Calculations on MgCdZnSe₂S (No. 5) with r2SCAN+D4 yield a theoretical VBM–CBM gap of 2.07 eV.

Calculations on PdCd (No. 221) with HSE06 yield a theoretical VBM–CBM gap of 0.00 eV.